Computed values

With MACE-MPA-0 (machine-learned potential), we obtain for Sc6CuSe2 (P-62m) a volume of 19.8 Å³/atom.
With PET-OMAD-S (machine-learned potential), we obtain for In4AlP5 (I-4m2) a volume of 24.3 Å³/atom.
Calculations on In3AlSe3S (P1) with HSE06+D3 yield a volume of 28.0 Å³/atom.
Calculations on Zr4Os (P-1) with BEEF-vdW yield a volume of 20.9 Å³/atom.
Calculations on CdMg3Te4 (Pmm2) with GGA-PBEsol yield a volume of 33.6 Å³/atom.
Calculations on Cs2CuAs (Cmcm) with MS-PBEl yield a volume of 37.2 Å³/atom.
Calculations on Rh3CuGa4 (I4/mmm) with r²SCAN yield a volume of 13.6 Å³/atom.
Calculations on Sr4IrAu (P4/mmm) with PET-OMat-S (machine-learned potential) yield a volume of 34.7 Å³/atom.